Simulation summary

We ran HSE on Cd substituting for Zn in Cr4ZnC2P (space group P-6m2) (1 in 4) and found that its density of states N(E) averaged over approximately EF ± 0.4 eV is 0.399 states/eV per atom, its spin polarisation of the electronic states near the Fermi level is 0.99 %, its total spin magnetic moment of the cell is 42.04 Bohr magnetons and its largest on-site spin moment is 2.606 Bohr magnetons.
When a substitutional Ge impurity at the Cu site (Ge_Cu) (site 3 of 3) in η2-AlCu (1/15 substitution) is calculated with BEEF-vdW, the density of states N(E) averaged over approximately EF ± 0.4 eV is 0.254 states/eV per atom.
We ran GGA-PBEsol on YCu3Al2 (space group P6/mmm) and found that its density of states N(E) averaged over approximately EF ± 0.4 eV is 0.450 states/eV per atom.
We ran optB88-vdW on YPt2Si (space group Pnma, orthorhombic) and found that its density of states N(E) averaged over approximately EF ± 0.4 eV is 0.374 states/eV per atom.